Calculated properties

single Ru adatom on Zn(1 ML, pseudomorphic)/Cu(111) | DFT-PBEsol (remark: not checked against measurements; the adatom is metastable, as it's lower once it enters or rearranges the surface; functionals disagree on its spin; the added element's arrangement is assumed) | adatom migration barrier for hopping in the most favourable direction: 0.361 eV